Computed values

formula	space group	system	functional	remark	result
Ga2SiSe	I-42d	+4.5% shear strain between [100] and [001]	hybrid DFT (HSE06)	doubtful: two programs disagree under PBEsol	minimum first-shell distance around Ga 2.372 Å
GaCd2AgSe4	#8	-	DFT (r2SCAN)	-	minimum first-shell distance around Ga 2.373 Å; distance from Ga to its farthest first-shell neighbor 2.544 Å
Al4GaSc3N8	#8	-	hybrid DFT (HSE06)	-	minimum first-shell distance around Ga 1.912 Å; distance from Ga to its farthest first-shell neighbor 2.028 Å
Ga2Al2In2Te5Se	#8	-	HSE06+D3	-	minimum first-shell distance around Ga 2.429 Å; distance from Ga to its farthest first-shell neighbor 2.688 Å
CaPdGa	P21/c	-	DFT (r2SCAN)	-	minimum first-shell distance around Ga 2.468 Å; distance from Ga to its farthest first-shell neighbor 2.791 Å
Ga4In3SbAs6	#8	-	DFT (r2SCAN)	-	minimum first-shell distance around Ga 2.455 Å; distance from Ga to its farthest first-shell neighbor 2.626 Å
Ga5InPd4	#8	-	DFT (r2SCAN)	-	minimum first-shell distance around Ga 2.523 Å; distance from Ga to its farthest first-shell neighbor 3.173 Å
In5GaP4Sb2	Cm	-	DFT (r2SCAN)	-	minimum first-shell distance around Ga 2.368 Å; distance from Ga to its farthest first-shell neighbor 2.636 Å
Sb2Ga2SSe5	#8	-	HSE06+D3	-	minimum first-shell distance around Ga 2.463 Å; distance from Ga to its farthest first-shell neighbor 2.638 Å
Na4AlGaF10	C2/m	+5.4% shear strain between [100] and [010]	DFT (r2SCAN)	doubtful: two programs disagree under PBEsol	minimum first-shell distance around Ga 1.882 Å; distance from Ga to its farthest first-shell neighbor 1.907 Å
GaAl3Ir2Zr2	#8	-	DFT (r2SCAN)	-	minimum first-shell distance around Ga 2.552 Å; distance from Ga to its farthest first-shell neighbor 3.198 Å
Ga4SnS7	#7	-	DFT (r2SCAN)	-	minimum first-shell distance around Ga 2.222 Å; distance from Ga to its farthest first-shell neighbor 2.343 Å